{"compound": "Rh₂Pt", "space_group": "I4/mmm, no. 139", "system": "(100) surface, d_slab = 4.1 Å", "method": "r2SCAN", "surface energy [J/m²]": 2.43}